According to r2SCAN-L, a neutral La vacancy defect in tetragonal In2 La1 Mg6 (No. 123) (36-atom simulation cell) has a DOS near EF (about ±0.4 eV) of 0.431 states/eV per atom.
At the DFT-PBEsol level, a Sn-for-Al substitution in hexagonal Al2 Pt4 Sc1 Y1 (No. 187) (1 out of 8) shows a DOS near EF (about ±0.4 eV) of 0.499 states/eV per atom.
According to r2SCAN+SOC, a neutral Zr-on-Sc antisite in ScHfZr6 (Amm2) (32-atom cell) has a DOS near EF (about ±0.4 eV) of 0.879 states/eV per atom.
According to DFT-r2SCAN, hexagonal B1 C1 Hf1 (No. 187) has a DOS near EF (about ±0.4 eV) of 0.309 states/eV per atom.
At the DFT (LDA) level, monoclinic Ag2 As1 Sb1 Se4 (No. 10) shows a DOS near EF (about ±0.4 eV) of 0.200 states/eV per atom.
At the DFT-PBEsol level, Zn substituting for As in BaRh2SnAs (I4mm) (1 in 5) shows a DOS near EF (about ±0.4 eV) of 0.439 states/eV per atom.
According to DFT-PBEsol, a neutral Al vacancy defect (site 4 of 5) in triclinic Al9 Co1 Mo1 Ru1 (No. 1) (36-atom simulation cell) has a DOS near EF (about ±0.4 eV) of 0.443 states/eV per atom, a DOS spin polarization near EF of -20.33 %, a total magnetization of the cell of 3.974 Bohr magnetons and a largest atomic spin magnetic moment of 1.009 Bohr magnetons.
According to DFT-PBEsol, monoclinic ordered SrNiSn1.75Si0.25 (No. 8) has a DOS near EF (about ±0.4 eV) of 0.496 states/eV per atom and a ΔE_mix vs. Cmcm SrNiSi2 and Cmcm SrNiSn2 of 18.07 meV atom⁻¹.
According to DFT-r2SCAN, Pt substituting for Pd in SrCa2YPd (P2/m) (1 in 6) has a DOS near EF (about ±0.4 eV) of 0.828 states/eV per atom.
At the OFR2 level, orthorhombic ordered Mg0.5Zn0.5Pd (No. 71) shows a DOS near EF (about ±0.4 eV) of 0.234 states/eV per atom.
At the DFT-HSE06 level, a neutral Pd vacancy (14-fold site) in CaPd4Ga2Al (R-3m) (32-atom cell) shows a DOS near EF (about ±0.4 eV) of 0.285 states/eV per atom.
According to EV93, a neutral Al vacancy defect in trigonal Ag1 Al1 (No. 147) (36-atom simulation cell) has a DOS near EF (about ±0.4 eV) of 0.262 states/eV per atom.